Calculated properties

| Compound | Symmetry | Theory | Cell volume per atom [Å3/atom] |
|---|---|---|---|
| orthorhombic WHf2Lu2Si4 | Pnma | r2SCAN | 17.8 |